First-principles data

Task: estimate the r2SCAN with spin–orbit coupling result for hole carriers in Ba2HfSe2S2 [I4/mmm, No. 139] (remark: The undoped crystal's own electrons and holes change the coefficient by 10 μV/K or more up to 10¹⁹ per cm³ at 900 K, and the second set's often at heavier doping and lower temperature too. Those values hang on the gap, and on giving electrons and holes the same relaxation time. r2SCAN usually makes a gap too narrow. HSE06 gives these bands a gap of 1.27 eV).
Answer: Seebeck coefficient at 600 K (doping 1e+18 per cm³) 658 μV/K, Seebeck coefficient at 600 K (doping 1e+19 per cm³) 463 μV/K, Seebeck coefficient at 600 K (doping 1e+20 per cm³) 279 μV/K and Seebeck coefficient at 600 K (doping 1e+21 per cm³) 128 μV/K